Calculated properties

| crystal | space group | system | functional | remark | result |
|---|---|---|---|---|---|
| clean Ru(0001) | - | band of the antisymmetric C-H stretch of CH3 bonded to N (2 modes per cell) at the reacting site before the step NMe2* + H* → HNMe2 (earlier: HNMe2 dissociates at a bond to H), 1.0 nm² cell | rev-vdW-DF2 | not checked against measurements | per-cell infrared absorption intensity for light polarized normal to the surface 0.0 km/mol |
| interstitial oxygen in a stack of amorphous HfO2 sandwiched between W(110) electrodes | - | 2.2 Å from the electrode's outer plane at interface 2, 8.8×10¹³ per cm² | r2SCAN meta-GGA | one site in one model; includes another atom's leaving its site | Bader electrons gained by the electrode from the defect -0.94; length of the shortest bond formed by the O atom, with Hf 2.02 Å; Q_Bader(O) -1.32 e |
| β-Si3N4(0001) with 6.0 NH2 and 6.0 NH per nm² | - | C atom (in C3H9HfO3; bonded to 3 H and O; one of 3 alike) of the adsorbed product of the step N-H* + Hf(OMe)4 → N-Hf(OMe)3* + MeOH, coverage 0.67 per nm² | r²SCAN ΔSCF on r²SCAN+rVV10 geometries | not checked against measurements; the product may have lower forms | C 1s binding energy shift relative to C bonded to 3 H and O in gas-phase Hf(OMe)4 -1.99 eV; initial-state part of the C 1s shift (relative to C bonded to 3 H and O in gaseous Hf(OMe)4) -0.99 eV; final-state (screening) part of the C 1s shift (relative to C bonded to 3 H and O in gaseous Hf(OMe)4) -1.00 eV |
| amorphous InGaZnO4 (cooled at 270 K/ps) | - | Zn atom (bonded to 4 O; 3.84 Å from the defect) at an O vacancy (charge +2; the missing O was bonded to 2 In and 1 Zn; nearest metals Zn at 2.0 Å, In at 2.5 Å, In at 2.6 Å, Zn at 2.8 Å and Zn at 3.0 Å) | LAK on r²SCAN geometries | such values missed their lab check; a learned potential made the glass; includes a lasting rearrangement of the glass | nuclear quadrupole coupling constant C_Q of ⁶⁷Zn -27.7 MHz |
| free-standing (100) slab of antipolar orthorhombic (Pbca) HfO2 with 6 cation layers | - | indexed on a 10.0 × 5.2 × 5.0 Å cell, with 3 H2O taken up on each face per 26 Å² cell | r²SCAN+rVV10 | not checked against measurements | energy above the monoclinic bulk (space group P21/c), with H2O referenced to the free molecule at 0 K -112.3 meV per cation; total energy of the corresponding bulk phase relative to the bulk m-phase (P21/c) 24.0 meV per cation |
| indium gallium oxide (amorphous, 1 In per 2 Ga) | - | O atom (bonded to 1 In and 2 Ga; 3.96 Å from the defect) at interstitial H (charge -1; as H on metal; nearest metals In at 1.9 Å, In at 1.9 Å, Ga at 2.7 Å, Ga at 2.8 Å and Ga at 3.3 Å) | LAK on r²SCAN geometries | such values missed their lab check; a learned potential made the glass; usually not the lowest form at this charge | ¹⁷O quadrupolar coupling constant C_Q 4.77 MHz |
| gallium zinc oxide (amorphous, 1 Ga per 1 Zn) | - | Zn atom (bonded to 4 O at 1.88 to 2.01 Å), defect-free, quenched sample 2 | r²SCAN with semicore states | such values missed their lab check; a learned potential made the glass | nuclear quadrupole coupling constant C_Q of ⁶⁷Zn -20.6 MHz |
| CoCl2 (10-14) | - | reaction Co* + Cl* + H2(g) → CoH* + HCl(g) at a top Co atom (originally bonded to 5 Cl), 1.49 nm² cell | r²SCAN+rVV10 | not checked against measurements; another spin state is close in energy | ligand uptake energy (negative = exothermic) 1.83 eV |
| oxygen interstitial close to the amorphous HfO2/amorphous In3GaZn2O8 interface | - | 2.8 Å into the amorphous HfO2 from interface 1, bonded to 3 Hf + 1 O at charge +2, bonded to 3 Hf at charge -2 | HISS | one site in one model; shallow levels aren't counted; includes a wider rearrangement of the stack; the defect moves or rebonds away from this site | stable charge state at the a-In3GaZn2O8 VBM 2 e; equilibrium charge state at E_F = E_C in a-In3GaZn2O8 -2 e |
| the reaction WOI* → WO* + I* on Si-terminated tetragonal WSi2(112) | - | - | r²SCAN+rVV10//rev-vdW-DF2 | the same calculation in rev-vdW-DF2 missed its lab check; the surface itself rearranges | intrinsic activation energy of the surface step, from the adsorbed reactant 0.65 eV |
| SiCl3OCH(CH3)2 adsorbed on Si/Ti-terminated C54-TiSi2(131) (axes a < b < c) | - | - | optB88-vdW//rev-vdW-DF2 | the same calculation in rev-vdW-DF2 missed its lab check | adsorption energy (negative values indicate binding) -1.34 eV; ΔE_f (references: CH4(g), H2O(g), SiH4(g), HCl(g), H2(g)) -2.77 eV |
| Ge(110), with one H on each top Ge atom | - | etch step (*Ge)(*GeH)GeF2 + HF(g) → (*Ge)GeF3 + *GeH2 (HF breaking the Ge-Ge chain bond; once the site has reacted with 1 HF), 1.36 nm² cell | HSE06-D3(BJ)//r²SCAN+rVV10 with a ωB97M-V cluster correction | r2SCAN+rVV10 missed its lab check on barriers | E_a (from the adsorbed state) 1.85 eV; transition-state energy minus the sum of the isolated reactant energies 1.57 eV; reverse barrier height 1.52 eV |
| the aqueous cleavage of the Si-O bond of Si(CH3)2(OSi(CH3)3)-OSi(CH3)3 by acid hydrolysis with H3O⁺ | - | 3 further explicit waters, etchant at 1 mol/L, direct path with no adduct | ωB97M-V/C-PCM//B3LYP-D4 | this method missed its lab check; probably too high, as the hydronium must stay beside the bond | ΔG of the reactant complex vs. separated reactants (25 °C) 40.6 kJ/mol; ΔG(separated reactants → product complex) at 25 °C 42.6 kJ/mol |
| Ta2AlC | P63/mmc | Cu migration by the vacancy mechanism, on Al's site, paired with a vacancy of Al | RPBE on r²SCAN geometries | the same calculation in r2SCAN missed its lab check | E_a for diffusion at constant c_v 0.77 eV |
| a-HfF4 | - | reaction Hf(HCOO)4* → Hf vacancy + Hf(HCOO)4(g) at a top Hf atom (originally bonded to 6 F), 1.39 nm² cell | RPBE//r²SCAN+rVV10 | not checked against measurements; one site of one small amorphous model | desorption energy (E_des) of the etch product 0.68 eV |
| the aqueous cleavage of the Sn-O bond of Sn(OH)3-OZn(OH)(H2O)2 (a cluster model of an oxide of In, Ga, Zn or Sn, such as IGZO or ITO) by HCl | - | 3 further explicit waters, etchant at 1 mol/L, its parts already together, an alternative to the lowest path found, a path on which the metal first binds the new group | ωB97M-V/C-PCM//B3LYP-D4 | this method missed its lab check; the metal has fewer neighbors than in many solids, so may react far more easily than its film; the metal may hold too few waters; ωB97M-V's barriers on metals are below measured ones; forms with a further bridge, which can be much lower, were left out | free energy of activation ΔG_act (25 °C, max. rise from reactants or any prior minimum) 70.2 kJ/mol |
| alpha-gallium mononitride | - | substitutional Cu on the Ga site, net spin 1 μB at charge -1 and 0 μB at charge -2 | HISS | such values missed their lab check | PL band width W(0 K) for hole capture by the -2 state 0.47 eV |
| gaseous InH2(tBu)⁺ | - | doublet, cation of: (tert-butyl)dihydridoindium | ωB97X-D3(BJ) | - | Hirshfeld charge of the indium atom 0.72 e; Hirshfeld charge of each terminal hydrogen attached directly to the central indium -0.06 e; net charge on the tert-butyl ligand from Hirshfeld population analysis 0.40 e; Hirshfeld ρ_s(In) 0.17; spin population (Hirshfeld) of each terminal hydrogen attached to the central indium 0.03; Hirshfeld spin population on the tert-butyl ligand 0.78 |
| amorphous SiO2 with 1.4 free OH per nm² | - | top Si atom (originally bonded to 4 O) carrying 3 OCH3 (the surface has 3 H on its O atoms), 1.45 nm² cell | r²SCAN+rVV10 | a state may be metastable; another bridge of the slab opens too; one patch of a glass that a learned potential made; the site is in a strained three-membered ring; the surface is metastable, as it has a lower form | net Bader charge on the Si atom 3.34 e; total ligand charge by Bader partitioning -2.46 e; displacement of the Si atom away from the surface 1.89 Å; d_min(Si–surface) 1.62 Å; residual coordination number of the Si atom to the surface 1 |
| hexagonal tungsten monocarbide | P-6m2, no. 187 | Mn diffusion via vacancies, on C's site, paired with a vacancy of C | PBEsol on r²SCAN geometries | not checked against measurements; activation energies built on it missed their lab check | activation energy for migration within the (001) plane 3.23 eV; E_m (3D), upper bound 5.24 eV |
| amorphous mixed oxide of indium, gallium and zinc in the atomic proportions 10:1:1 | - | O atom (bonded to 3 In and 1 Zn; 3.54 Å from the defect) at interstitial H (charge +1; as a hydroxyl; nearest metals In at 2.6 Å, In at 2.6 Å, Ga at 2.7 Å, In at 3.1 Å and Zn at 3.2 Å) | r2SCAN meta-GGA | such values missed their lab check; a learned potential made the glass | ¹⁷O quadrupolar coupling constant C_Q -2.74 MHz; quadrupole asymmetry parameter η 0.75 |
| organosilicate glass (SiCOH) with one methyl group to three Si (modelled as Si30C10O55H30) | - | one N2 molecule | transition-state theory on r²SCAN on r²SCAN+rVV10 geometries | not checked against measurements; the glass is a bond-switching model; uncertain by an order of magnitude or more; a real film may be far more permeable; in some cells what the saddle joins is unconfirmed, or the top is approximate, as no saddle converged, or the barrier is only a lower bound for its path | lg P at 25 °C (permeability P in mol/(m·s·Pa), dilute permeant, median over 5 cells) -26.2; lg P at 200 °C (permeability P in mol/(m·s·Pa), dilute permeant, median over 5 cells) -22.0; lg P at 400 °C (permeability P in mol/(m·s·Pa), dilute permeant, median over 5 cells) -19.7 |
| the aqueous cleavage of the Zr-N bond of ZrF3-NHZr(OH)3 (a cluster model of the oxidised surface of a nitride of Zr) by HCl | - | 3 further explicit waters, etchant at 1 mol/L, its parts already together, a path on which the metal first binds the new group | ωB97M-V/C-PCM//B3LYP-D4 | this method missed its lab check; the metal has fewer neighbors than in many solids, so may react far more easily than its film; the metal may hold too few waters; ωB97M-V's barriers on metals are below measured ones; forms with a further bridge, which can be much lower, were left out | free energy of activation ΔG_act (25 °C, max. rise from reactants or any prior minimum) 75.3 kJ/mol; log10 of the reaction rate per bond in 1/s from the Eyring equation at 25 °C with the preassociated etchant complex at 1 M -0.4 |
| (110) surface of niobium carrying 3.3 Cl per nm² on the terrace | - | etch step *NbOCl2 + *Cl → NbOCl3(g) (the Nb is an adatom, and takes Cl from the terrace), 1.23 nm² cell | transition-state theory on RPBE//r²SCAN+rVV10 | not checked against measurements; the products lie above the transition state; the saddle may be that of another motion | log10 of the rate constant in reciprocal seconds for surmounting the barrier from the start of the path, at 25 °C 2.3; log10 of the rate constant in reciprocal seconds for surmounting the barrier from the start of the path, at 250 °C 6.8; log10 of the rate constant in reciprocal seconds for surmounting the barrier from the start of the path, at 600 °C 9.2 |
| indium zinc oxide (amorphous, 1 In per 5 Zn) | - | Zn atom (bonded to 4 O; 3.29 Å from the defect) at interstitial H (charge -1; as a hydroxyl; nearest metals Zn at 2.4 Å, Zn at 2.5 Å, Zn at 2.5 Å, Zn at 2.6 Å and Zn at 2.7 Å) | r2SCAN meta-GGA | not checked against measurements; a learned potential made the glass; metals trap two of the electrons, and in HSE06 such forms are almost never as stable as charge +1; includes a lasting rearrangement of the glass; without the cell's charged background, about 0.2 eV higher per unit of positive charge; with the core hole its sign may differ | Zn 1s BE shift (initial state only) vs. mean Zn BE of the defect-free film -0.46 eV; initial-state chemical shift of the Zn 1s XPS binding energy from the same atom's defect-free value 0.06 eV |
| an O vacancy with added 2 H near the interface of amorphous HfO2 on monolayer WSe2 | - | 2.0 Å into the amorphous HfO2 from interface 1 | HSE06+D3(BJ) | one site in one model; the defect moves or rebonds away from this site; includes a wider rearrangement of the stack; a lower structure may be missing; the passivant doesn't stay bonded at the defect; a nearby site is lower; a lower state of another sort isn't counted; an unsure charge correction; not checked against measurements | binding energy (positive if bound) relative to 2 free H atoms (Fermi level at the VBM of monolayer WSe2) 6.47 eV |
| Sc at the Σ9 (221)[1-10] symmetric tilt grain boundary in fcc Cu | - | 1.3 solute atoms per nm² | DFT (PBEsol) | the same calculation in r2SCAN missed its lab check | lowest segregation energy E_seg,min with respect to the most stable solute site in bulk Cu (negative if bound) -0.62 eV |
| single Ru vacancy on Al-terminated Ru2Al3(001) (Os2Al3 type) | - | ideal cut, lowest-energy termination | r2SCAN meta-GGA | not checked against measurements; uses lower magnetic states in which it wasn't relaxed | ν* (Vineyard) 65 THz; modulus of the imaginary vibrational frequency at the saddle point 3.3 THz |
| F on O's site in amorphous In-Ga oxide (In:Ga = 1:5) | - | at an O site originally bonded to Ga at 1.84 Å, Ga at 1.84 Å, Ga at 1.92 Å, Fermi level at the conduction band minimum, against ½F2 and ½O2 | DD-PBE0 | a learned potential made the glass; not checked against measurements; one site in one model | formation energy in charge state +1 1.24 eV; formation energy in charge state -1 0.70 eV |
| adlayer of TaCp on Al-terminated Al3Ta(110) | - | 1.86 nm² cell | rev-vdW-DF2 | not checked against measurements; lies above a mixture of thinner and denser layers in rev-vdW-DF2; the program warned about an electronic state | mean formation energy per adsorbate at 3.2 per nm², against Ta(s), CH4(g) and H2(g) 4.92 eV |
| single Ru adatom on Ta-substituted W(110) (Ta in 1/4 of the top layer) | - | - | transition-state theory on r²SCAN+rVV10 | not checked against measurements; the added element's arrangement is assumed | site-to-site jump frequency per path along the easiest direction at 25 °C 9e-09 s⁻¹; site-to-site jump frequency per path along the easiest direction at 100 °C 0.00011 s⁻¹; site-to-site jump frequency per path along the easiest direction at 250 °C 5.2 s⁻¹; site-to-site jump frequency per path along the easiest direction at 400 °C 2000 s⁻¹ |
| an O vacancy with added NH near the interface of amorphous HfO2 on amorphous In2O3 | - | 2.0 Å into the amorphous HfO2 from interface 1 | HSE06 hybrid DFT | one site in one model; the passivant doesn't stay bonded at the defect | net spin magnetic moment in charge state +3 1 Bohr magnetons; largest Hirshfeld atomic magnetic moment, on N, in charge state +3 0.49 Bohr magnetons |